Computed values

DFT-r2SCAN predicts that BaHfAg4 (Cmmm) has a density of 8.42 g/cm³, an energy above competing phases of 99 meV/atom, a cohesive energy of 3.40 eV/atom and a states at Fermi level of 0.51 per eV per atom.

DFT-r2SCAN gives Mn5Ge3C (#193) a magnetic moment of 1.5 μB per atom.

DFT-r2SCAN predicts that MnIr (#141) has a largest atomic moment of 3.48 μB, a magnetisation of 0.00 T, a size of the spin polarisation at Fermi level of 0.00 % and a lead of parallel spins over the best other order of -273 meV per magnetic atom.

DFT-r2SCAN gives Cs3Ag3Bi2 (#63) (remark: with spin-orbit coupling) an energy above competing phases of 32 meV/atom.

r²SCAN+rVV10 predicts that Zn3Bi2 (P42/nmc) (no spin) has a volume of 26 Å³ per atom.

r²SCAN, with a whole hole gives MnNbN (P4/nmm) (element: N, hole: whole) (remark: may be 1 to 2 eV off in a magnet with no gap) a first inflection of the N K edge with a whole hole of 397.7 eV, a first peak of the N K edge with a whole hole of 399.4 eV and a tallest peak of the N K edge with a whole hole of 399.4 eV.

r²SCAN+rVV10 predicts that Sc2TaS5 (#194) has a formation energy of -1.7 eV per atom.

DFT-r2SCAN predicts that C49 zirconium disilicide has a formation energy of -0.7 eV per atom. In the lab, it shows a formation enthalpy of -159.4 kJ/mol (orthorhombic, 298 K).

r²SCAN+rVV10 gives TlAgHgTe2 (Pnma) a volume of 30 Å³ per atom.

DFT-r2SCAN gives Co12Pd4N3 (#139) a formation energy of 0.0 eV per atom.

DFT-r2SCAN predicts that TiBN2 (#15) (remark: the magnetic order is undecided) has a largest atomic moment of 0.66 μB, a magnetisation of 0.30 T, a size of the spin polarisation at Fermi level of 52 % and a lead of parallel spins over the best other order of 1 meV per magnetic atom.

DFT-r2SCAN gives zinc aluminum selenide (#156) a bulk modulus of 42 GPa. In the lab, ZnAl2Se4 (defect chalcopyrite, I-4) shows a bulk modulus of 43.7 GPa (second-order Birch-Murnaghan fit, high-pressure X-ray diffraction).

DFT-r2SCAN gives Ti3Mn3N (Fd-3m) a volume of 13 Å³ per atom.

DFT-PBEsol predicts that Hf2W3Tc2Zn (#123) (compare: mixture) has a volume in PBEsol of 16.18 Å³ per atom and a formation energy in PBEsol of -0.181 eV per atom.

G0W0 from HSE06 with spin-orbit coupling gives BeGeSb2 (#122) an inversion energy by G0W0 (negative if inverted) of 0.97 eV and a margin of the class by G0W0 of 0.97 eV.

r²SCAN+rVV10 gives vanadium arsenide (#194) a bulk modulus of 113 GPa.

DFT-r2SCAN gives LaCoC (#131) a formation energy of -0.2 eV per atom.

r²SCAN+U+rVV10 gives Cu3FeGaRh3O9 (#156) a gain of a non-collinear order with the crystal held of 0.0 meV per magnetic atom.

r²SCAN+U predicts that FeVO3 (R3c) has a magnetic moment of 0.0 μB per atom. Experiment gives FeVO3 (phase not stated) a saturation moment per atom of 0.03 μB (4.2 K, at 11 kG, weak net moment, vibrating coil magnetometer).

DFT-r2SCAN gives Pd6S (#163) a bulk modulus of 154 GPa.

r²SCAN+rVV10 predicts that magnesium dimolybdate (#14) has a density of 3.65 g/cm³, an energy above competing phases of 34 meV/atom and a cohesive energy of 5.70 eV/atom.

DFT-r2SCAN gives Ag4CdFe2HfO8 (#12) a largest atomic moment of 3.92 μB, a magnetisation of 0.00 T and a lead of parallel spins over the best other order of -47 meV per magnetic atom.

DFT-r2SCAN gives Mo2SiO5 (#12) (spin-unpolarized) a density of 5.27 g/cm³ and a cohesive energy of 5.99 eV/atom.

DFT-r2SCAN predicts that SrInRuO5 (#19) has a lead of parallel spins over the best other order of -40 meV per magnetic atom.